Calculated properties

## CHF3 adsorbed on hydroxylated monoclinic HfO2(001), with 7.6 bridging OH per nm², coverage 0.95 per nm², intact
r²SCAN+rVV10 results
shortest bond from adsorbate F to surface Hf: 2.59 Å
largest change in C-F bond length on adsorption: 0.040 Å
largest change in C-H bond length on adsorption: -0.004 Å